First-principles data

bare W(110), reaction Hf(NMe2)4 → C8H23HfN4* + H* (by C-H scission; Hf(NMe2)4 = tetrakis(dimethylamido)hafnium) at a full inhibitor layer of 1-hexene (bound by BuCHCH2 → C6H11* + ½ H2; 3.4 per nm²), less one molecule per cell,, 1.48 nm² cell | r²SCAN+rVV10 | Bader charge of the reacting W atom at the transition state 0.27 e | Bader charge of the reacting C atom at the transition state 0.27 e | Bader charge of the reacting H atom at the transition state -0.24 e